Calculated properties

When RbReO2Cl4 (P1) is calculated with HSE06 hybrid DFT, the calculated VBM–CBM gap is 2.43 eV.